| compound | system | method | remark | rigid-band optical effective mass of the undoped host along the a axis at the same electron density [m₀] | optical effective mass along b of the undoped host in the rigid-band approximation at the same electron concentration [m₀] | optical effective mass along the c axis (undoped host, rigid bands, same electron concentration) [m₀] |
|---|---|---|---|---|---|---|
| orthorhombic MgZnO2 (Pmc2₁) doped with W at 3.12% of the Mg sites, i.e. 6.6×10²⁰ W per cm³ | ordered alloy host, neutral dopants in a periodic supercell, lattice fixed at undoped r2SCAN values, C_s site, without spin-orbit coupling | TASK on r2SCAN geometries | the same calculation in HSE06 missed its lab check; another form is close in energy, and other methods may prefer it | 0.446 | 0.473 | 0.458 |